Calculated properties

formation of H₃C–Al(NH₂)–SiH₃ from Al(NH₂) and H₃C–SiH₃ by insertion / CCSD(T) at the basis limit / insertion barrier height: 151.88 kJ mol⁻¹ / Δ_rE: -95.62 kJ mol⁻¹ / S–T gap of the attacking species: 251.27 kJ mol⁻¹
formation of H₃Si–N(NH₂)–SiH₃ from N(NH₂) and H₃Si–SiH₃ by insertion / CCSD(T) at the basis limit / insertion barrier height: 12.62 kJ mol⁻¹ / Δ_rE: -292.65 kJ mol⁻¹ / S–T gap of the attacking species: 66.83 kJ mol⁻¹
formation of H₃C–AlBr–SiH₃ from AlBr and H₃C–SiH₃ by insertion / CCSD(T) at the basis limit / insertion barrier height: 175.55 kJ mol⁻¹ / Δ_rE: -70.52 kJ mol⁻¹ / S–T gap of the attacking species: 277.34 kJ mol⁻¹
formation of H₃Ge–BCl–GeH₃ from BCl and H₃Ge–GeH₃ by insertion / CCSD(T) at the basis limit / insertion barrier height: 92.12 kJ mol⁻¹ / Δ_rE: -204.14 kJ mol⁻¹ / S–T gap of the attacking species: 247.59 kJ mol⁻¹
formation of H₃Si–Al(SiH₃)–SiH₃ from Al(SiH₃) and H₃Si–SiH₃ by insertion / OrbMol (a learned potential, on PBE0 structures) / insertion barrier height: 88.64 kJ mol⁻¹ / S–T gap of the attacking species: 124.12 kJ mol⁻¹
formation of H₃C–SiH(SH)–SnH₃ from SiH(SH) and H₃C–SnH₃ by insertion / OrbMol (a learned potential, on PBE0 structures) / insertion barrier height: 46.82 kJ mol⁻¹ / Δ_rE: -193.54 kJ mol⁻¹ / S–T gap of the attacking species: 160.05 kJ mol⁻¹
the insertion of SiCl(CH3) into H3Si-NH2 / OrbMol (a learned potential, on PBE0 structures) / insertion barrier height: -19.74 kJ mol⁻¹ / Δ_rE: -191.95 kJ mol⁻¹
the insertion of Al(SH) into H3Si-SiH3 / r2SCAN (Psi4) / insertion barrier height: 77.76 kJ mol⁻¹ / S–T gap of the attacking species: 191.61 kJ mol⁻¹
formation of H₃C–AlF–SiH₃ from AlF and H₃C–SiH₃ by insertion / OrbMol (a learned potential, on PBE0 structures) / insertion barrier height: 199.87 kJ mol⁻¹ / Δ_rE: -49.04 kJ mol⁻¹ / S–T gap of the attacking species: 70.23 kJ mol⁻¹
the insertion of CHF into H3Si-GeH3 / ωB97M-V (PySCF, def2-TZVPD) / insertion barrier height: 1.97 kJ mol⁻¹ / Δ_rE: -318.35 kJ mol⁻¹ / S–T gap of the attacking species: 68.05 kJ mol⁻¹
formation of H₃Si–SiH(OH)–SnH₃ from SiH(OH) and H₃Si–SnH₃ by insertion / CCSD(T) at the basis limit / insertion barrier height: 17.69 kJ mol⁻¹ / Δ_rE: -167.65 kJ mol⁻¹ / S–T gap of the attacking species: 169.08 kJ mol⁻¹
formation of H₃C–CF(OH)–SiH₃ from CF(OH) and H₃C–SiH₃ by insertion / CCSD(T) (PySCF, jul-cc-pV(D+d)Z) / insertion barrier height: 118.02 kJ mol⁻¹ / Δ_rE: -177.21 kJ mol⁻¹ / S–T gap of the attacking species: 228.83 kJ mol⁻¹